Computed values

With DFT-PBEsol, we obtain for NaMgCuF$_6$ (space group P312) a bulk modulus of 42 GPa. Calculations on ordered TiSSe$_{0.5}$Te$_{0.5}$ (space group P3m1) with rVV10 yield a bulk modulus of 39 GPa. With DFT-PBEsol, we obtain for Ti2RuMoN2 (space group Imm2) a bulk modulus of 259 GPa. With PET-MAD-S 1.6 (machine-learned potential), we obtain for B$_4$N$_2$PAs (space group Pmm2) a bulk modulus of 222 GPa. With HSE12s, we obtain for Pd$_3$CuSn$_2$ (space group P4/mmm) a bulk modulus of 126 GPa. With PET-MAD-S 1.6 (machine-learned potential), we obtain for Sr2Ca2AsS2Cl (space group Imm2) a bulk modulus of 47 GPa. Calculations on TaNbAs4 (space group Cm) with DFT-PBEsol yield a bulk modulus of 142 GPa. With DFT-PBEsol, we obtain for CaLaSi$_2$ (space group Cmcm) a bulk modulus of 58 GPa. With DFT-HSE06, we obtain for Mg2Y2ZnAu3 (space group I4mm) a bulk modulus of 72 GPa. With DFT-PBEsol, we obtain for CaAuZn$_2$Pb (space group I4mm) a bulk modulus of 56 GPa. With MACE-MPA-0 (machine-learned potential), we obtain for Au$_3$AlGa$_2$O$_6$ (space group C2/m) a bulk modulus of 139 GPa. Calculations on Mg$_4$Ga$_2$AsPN$_8$ (space group Pm) with PET-MAD-S 1.6 (machine-learned potential) yield a bulk modulus of 156 GPa. Calculations on ordered Nb$_{0.5}$Ta$_{0.5}$WSi (space group Fmm2) with MACE-MPA-0 (machine-learned potential) yield a bulk modulus of 265 GPa. Calculations on LiAg3TiSeS3 (space group R3m) with DFT-PBEsol yield a bulk modulus of 38 GPa. Calculations on Ta$_2$HfAl$_9$ (space group Fmmm) with MACE-MPA-0 (machine-learned potential) yield a bulk modulus of 147 GPa. With PET-MAD-S 1.6 (machine-learned potential), we obtain for TlKF$_2$ (space group R$\bar{3}$m) a bulk modulus of 35 GPa.